r2SCAN meta-GGA run on Y4Ni3Cu in Pmm2 finished: average Bader volume per Y atom = 17.1 Å3, average Bader volume per Ni atom = 23.7 Å3, average Bader volume per Cu atom = 23.6 Å3